r2SCAN meta-GGA gives S on C's site next to interstitial F in 4H-SiC [P63mc] (4H polytype, charge -1, on the C site with 4 Si at 1.88 to 1.90 Å, atom: Si with 3 C at 1.85 to 1.86 Å, 1 S at 2.30 Å and 3 Si at 2.53 to 2.55 Å, 2.3 Å from the defect) a Bader charge of Si (ground state) of 2.09 e and a change in the Bader charge of Si (from the perfect crystal) of -0.65 e.
r2SCAN on r2SCAN+rVV10 geometries predicts that a surface Si atom (bonded to 3 N, and to N of the adsorbate; 0.2 Å above the adsorbate-free surface's top heavy atom) beside intact adsorbed aniline on bare (10-10) face of beta-Si3N4 (0.76 nm⁻² coverage) (remark: at best metastable, as a reacted form is lower; a bond of the surface opens) has a Bader charge of Si (ground state) of 3.07 e and a Bader charge of Si (with the core hole, counting its charge) of 3.02 e.